DFT results

Q: What does r²SCAN on r²SCAN+rVV10 geometries give for an unsupported 6-cation-layer HfO2 (101) slab cleaved from the tetragonal P42/nmc phase (indexed with a = 3.6 Å, b = 3.6 Å, c = 5.2 Å, no adsorbates, Al-doped in the second cation layer, 2 Al on Hf sites and 1 O vacancy per 45 Å² cell) (remark: the same calculation in r2SCAN+rVV10 missed its lab check; the doped film is only metastable; the doped film is only metastable with the dopants in the middle)?
A: The Al segregation energy with respect to the middle of the slab (negative values favor segregation) is -0.560 eV per Al.

Task: estimate the LDA on r²SCAN+rVV10 geometries result for a free-standing (101) film of 6 cation layers cut from tetragonal (P42/nmc) ZrO2 (indexed on a 3.6 × 3.6 × 5.2 Å cell, bare, doped with 2 Al for Zr and 1 O vacancy per 45 Å² cell, dopants in the second cation layer) (remark: the same calculation in r2SCAN+rVV10 missed its lab check; the doped film is only metastable with the dopants in the middle).
Answer: Al segregation energy with respect to the middle of the slab (negative values favor segregation) -0.468 eV per Al